Crystal, Space group, Functional, Remark, Net magnetic moment [μB per atom], experiment
LaAcTh4, "P-3m1, No. 164", r²SCAN+rVV10, -, 0.0, -
TiReCoSi, "F-43m, No. 216", DFT (r2SCAN), -, 0.0, -
BaPt2Al2, "I4/mmm, No. 139", DFT (r2SCAN), -, 0.0, -
BaTh3Si4, "Pmmn, No. 59", DFT-PBE, -, 0.0, -
ZrNF, Pmmn, DFT (r2SCAN), -, 0.0, -
TlCu5Se3, P4/mmm, DFT (r2SCAN), -, 0.0, -
TbCoC2, "Amm2, No. 38", DFT (r2SCAN), 4f moments left out, 0.0, -
rock-salt MgS, Fm-3m, r²SCAN+rVV10, -, 0.0, -
Hf7N8, R-3m, DFT (r2SCAN), -, 0.0, -
Sr5Ni3Al2O14, "C2, No. 5", DFT (r2SCAN), -, 0.0, -
cubic ZnIn2S4, -, r²SCAN+rVV10, -, 0.0, -
IrSb, "P6_3/mmc, No. 194", DFT-PBE, -, 0.0, -
NdNiAl, "Pnma, No. 62", DFT-PBEsol, 4f moments left out, 0.0, "NdNiAl (Fe2P type, P-62m): saturation moment per atom = 0.533 μB (printed per rare-earth atom)"
UHfN2, "R-3m, No. 166", DFT (r2SCAN), -, 0.5, -
PbMg(BO3)2, "R-3, No. 148", r²SCAN+rVV10, -, 0.0, -
LaPdGe3, "I4mm, No. 107", DFT (r2SCAN), -, 0.0, -
BaNiP, P63/mmc, DFT-PBE, -, 0.0, -
Ac2PoO2, I4/mmm, r²SCAN+rVV10, -, 0.0, -
BaTh3Au2Ge4, "R-3m, No. 166", DFT (r2SCAN), -, 0.0, -
scheelite-type TmVO4, -, DFT (r2SCAN), 4f moments left out, 0.0, -
SrPtP, "P2_1/c, No. 14", DFT (r2SCAN), -, 0.0, -
β-NaFeO2-type ZnGeN2, -, HSE06+D3, -, 0.0, -
Th3Al6H, "P3m1, No. 156", DFT (r2SCAN), -, 0.0, -
Ni3Al2Si, Cmcm, DFT (r2SCAN), -, 0.0, -
Ca2Ir, Fm-3m, DFT-PBE, -, 0.0, -
SrNiSi3, "I4mm, No. 107", DFT (r2SCAN), -, 0.0, -
Nb5As4, "I4/m, No. 87", DFT-PBE, -, 0.0, -
ottemannite Sn2S3, "Pnma, No. 62", HSE06+D3, -, 0.0, -
LiZrGa2, "P4/mmm, No. 123", r²SCAN+rVV10, -, 0.0, -
Mg3Rh8Tl4Sn3, P4/mmm, DFT (r2SCAN), -, 0.0, -
CsTaSe3, Cmc21, DFT (r2SCAN), -, 0.0, -
ThTc2, R-3m, DFT-PBE, -, 0.0, -